Calculated properties

## Hg2IrO6Rb2 in #2
r2SCAN meta-GGA results
field gradient Vzz (Rb): -6.74 ×10²¹ V/m²
field gradient's asymmetry (Rb): 0.56
quadrupole coupling size (Rb): 21.7 MHz
highest NQR line (Rb): 11.4 MHz